Computed values

| Compound | Space group | Theory | Remark | Formation enthalpy [eV/atom] |
|---|---|---|---|---|
| Co3Pt3Cu | Cm | HSE06 hybrid DFT | doubtful: it includes the strain energy of another functional's geometry | -0.27 |
| Sc4GeAsTe2 | P2/m | PET-OMat-S (machine-learned potential) | - | -1.18 |
| trigonal MoFeGaC (molybdenum iron gallium carbide) | #164 | r2SCAN meta-GGA | - | -0.01 |
| trigonal PdAu2InBi intermetallic | #156 | r2SCAN meta-GGA | - | -0.04 |